We ran r²SCAN ΔSCF on r²SCAN+rVV10 geometries on a surface W atom (bonded to 14 W; 3.4 Å below the surface's top heavy atom; one of 16 alike) of W(110), with half a layer of O in threefold hollows (2×1) (remark: its lab check passed, but had no case like this) and found that its core-level W 4f7/2 binding energy (from the Fermi level, calibrated to one measured line) is 31.40 eV, its core-level W 4f7/2 binding-energy shift (relative to the substrate's own line) is 0.01 eV, its initial-state part of the W 4f7/2 shift (relative to the substrate's own line) is -0.03 eV and its final-state (screening) part of the W 4f7/2 shift (relative to the substrate's own line) is 0.04 eV.